Simulation summary

a freestanding (100)-oriented tetragonal HfO2 (P42/nmc) thin film with a thickness of 8 cation layers (indexed on a 3.6 × 3.6 × 5.2 Å cell, with 1 NH3 taken up on each face per 37 Å² cell) was studied in LDA on r²SCAN+rVV10 geometries (remark: not checked against measurements; it may have no barrier to the lower form; only metastable), where its surface energy per unit area (mean of both faces, relative to the crystal and free NH3 at 0 K) equals 0.99 J/m^2 and its formation energy relative to monoclinic P21/c bulk and gas-phase NH3 at 0 K equals 399.9 meV per cation.

Within LDA on r²SCAN+rVV10 geometries, a self-standing CeO2(110) film of 12 cationic layers derived from the bulk Fm-3m fluorite structure (bare) (remark: not checked against measurements) is found to have a surface energy per unit area (mean of both faces) of 1.34 J/m^2, an energy relative to the bulk cubic (fluorite, Fm-3m) phase of 290.0 meV per cation and a magnitude of the vacuum-level offset between the two faces of 0.00 eV.

Within r²SCAN on r²SCAN+rVV10 geometries, a free-standing ZrO2 slab (parent phase: polar orthorhombic Pca21, orientation: (010), cation layers: 6) (polar axis c, 2×1 cell, bare) (remark: not checked against measurements) is found to have a surface energy per unit area (mean of both faces) of 1.70 J/m^2, an energy above the bulk monoclinic (P21/c) polymorph of 524.7 meV per cation, an energy of the uncleaved crystal above the bulk monoclinic phase (space group P21/c) of 50.0 meV per cation and a magnitude of the vacuum-level offset between the two faces of 0.00 eV.

Within LDA on r²SCAN+rVV10 geometries, a free-standing Hf0.5Zr0.5O2 slab (parent phase: polar orthorhombic Pca21, orientation: (010), cation layers: 6) (polar axis c, Hf and Zr in alternate planes, bare) (remark: not checked against measurements) is found to have a surface energy per unit area (mean of both faces) of 2.02 J/m^2, an energy above the bulk monoclinic (P21/c) polymorph of 602.7 meV per cation, an energy of the uncleaved crystal above the bulk monoclinic phase (space group P21/c) of 43.3 meV per cation and a magnitude of the vacuum-level offset between the two faces of 0.00 eV.

The (102) face of tungsten silicide (WSi2) (space group I4/mmm, No. 139) (outer planes as cut: Si/Si/W/Si at depths of 0.0/0.4/0.8/1.2 Å, axes: 3.2 × 3.2 × 7.9 Å) was studied in optB88-vdW//rev-vdW-DF2 (remark: not checked against measurements), where its surface energy per unit area (at mid-range chemical potentials) equals 2.46 J/m^2.

an unsupported (-201) thin film of β-phase (C2/m) Ga2O3 with a thickness of 6 cation layers (indexed on a 12.2 × 3.0 × 5.8 Å cell, 2×1 cell, with 6 H2O taken up on each face per 45 Å² cell) was studied in r²SCAN on r²SCAN+rVV10 geometries (remark: the same calculation in r2SCAN+rVV10 missed its lab check), where its surface energy per unit area (mean of both faces, relative to the crystal and free H2O at 0 K) equals -1.14 J/m^2 and its E_ads per H2O on the clean slab (negative if exothermic) equals -1.036 eV.

The (10-11) surface of Ru (space group P63/mmc) (unreconstructed, terrace ending in a close pair of planes) was studied in RPBE on rescaled PBEsol geometries (remark: not checked against measurements), where its surface energy per unit area equals 2.67 J/m^2.

Within r²SCAN on r²SCAN+rVV10 geometries, a free-standing (110) film of 4 cation layers cut from rutile (P42/mnm) SnO2 (2×1 cell, with 1 NH3 taken up on each face per 43 Å² cell) (remark: not checked against measurements) is found to have a surface energy per unit area (mean of both faces, relative to the crystal and free NH3 at 0 K) of 0.68 J/m^2, a total energy referenced to the bulk P42/mnm rutile phase and isolated NH3 molecules (T = 0 K) of 227.5 meV per cation and an E_ads per NH3 on the clean slab (negative if exothermic) of -1.677 eV.

The (210) face of Ni-Al compound NiAl (space group Pm-3m, No. 221) (outer planes as cut: Ni/Al/Ni/Al at depths of 0.0/0.6/1.3/1.9 Å) was studied in optB88-vdW//rev-vdW-DF2 (remark: not checked against measurements), where its surface energy per unit area (at mid-range chemical potentials) equals 2.19 J/m^2.

Within r²SCAN+rVV10, a free-standing (101)-cut membrane of rutile-structured GeO2 (P42/mnm) comprising 6 cationic layers (2×1 cell, with 2 H2O taken up on each face per 46 Å² cell) (remark: this method missed its lab check) is found to have a surface energy per unit area (mean of both faces, relative to the crystal and free H2O at 0 K) of 0.72 J/m^2 and an E_ads per H2O on the clean slab (negative if exothermic) of -1.949 eV.

a (100) slab in vacuum with 5 cation layers cleaved from bulk θ-Al2O3 (space group C2/m) (indexed on a 11.8 × 2.9 × 5.6 Å cell, bare) was studied in r²SCAN+rVV10 (remark: not checked against measurements), where its surface energy per unit area (mean of both faces) equals 1.34 J/m^2, its energy relative to the bulk α (corundum, R-3c) phase equals 350.0 meV per cation, its energy of the crystal that it was cut from relative to the bulk α (corundum, R-3c) phase equals 76.9 meV per cation and its magnitude of the vacuum-level offset between the two faces equals 2.62 eV.

The (332) face of titanium nitride (TiN) (space group Fm-3m, No. 225) (unreconstructed, vicinal to N-ended (111), lowest-energy edge termination in PBEsol at midway chemical potentials, whose least coordinated atom is N with 3 neighbours, with 0.67 fewer N atoms per period than the crystal and its terraces would have) was studied in RPBE on rescaled PBEsol geometries (remark: not checked against measurements; a single point with large forces left, so relaxing it would change the energy), where its surface energy per unit area (chemical potentials midway between the pure elements' limits) equals 2.69 J/m^2.

Within r²SCAN+rVV10, free-standing rs-MgO(110) (bulk space group Fm-3m, thickness of 10 cation layers) (bare) (remark: not checked against measurements) is found to have a surface energy per unit area (mean of both faces) of 2.70 J/m^2, an energy relative to the bulk rock salt (Fm-3m) phase of 418.4 meV per cation and a magnitude of the vacuum-level offset between the two faces of 0.00 eV.

The (213) face of Nb-Al compound NbAl3 (space group I4/mmm, No. 139) (outer planes as cut: Al/Nb/Al/Al at depths of 0.0/0.4/0.7/1.1 Å, axes: 3.8 × 3.8 × 8.6 Å) was studied in optB88-vdW//rev-vdW-DF2 (remark: not checked against measurements), where its surface energy per unit area (at mid-range chemical potentials) equals 2.06 J/m^2.

Within optB88-vdW//rev-vdW-DF2, the (210) face of cobalt silicide (CoSi) (space group P213, No. 198) (outer planes as cut: Co/Si/Si/Co at depths of 0.0/0.1/0.2/0.3 Å) (remark: not checked against measurements) is found to have a surface energy per unit area of 2.70 J/m^2.

The (10-10) face of W-Al compound WAl5 (space group P6322, No. 182) (outer planes as cut: Al4/Al3W/Al3W/Al4 at depths of 0.0/1.4/2.8/4.2 Å) was studied in RPBE//rev-vdW-DF2 (remark: not checked against measurements), where its surface energy per unit area (at mid-range chemical potentials) equals 1.29 J/m^2.